DFT results

- InGaZnO4 (amorphous, low density, 5.53 g/cm³), Ga atom (neighbours O at 1.79, 1.82, 1.85 and 1.94 Å; nearest metal Ga at 3.01 Å; 2.51 Å from the defect) at interstitial H (charge +1; as a hydroxyl; nearest metals Zn at 2.5 Å, Ga at 2.5 Å, Zn at 2.5 Å, Ga at 2.7 Å and Zn at 3.0 Å): HSE06 ΔSCF on r2SCAN geometries (remark: not checked against measurements; a learned potential made the glass; without the cell's charged background, about 0.2 eV higher per unit of positive charge) Ga 2p core-level binding energy shift relative to the Ga average in the defect-free film 0.46 eV